monoclinic ordered Sn$_{0.5}$Si$_{1.5}$GeC (Pm), neutral missing silicon atom (site 5 of 6), 32-atom cell by r2SCAN => density of states N(E) averaged over approximately E$_F$ ± 0.4 eV 0.190 states/eV per atom
η-Mn3N2 (I4/mmm), (101) surface, 10.9 Å film by PBEsol (remark: not the ground state; doubtful: the cells may be in different spin or electronic states, so their differences needn't come from the stated change) => E$_{surf}$ 1.70 J/m2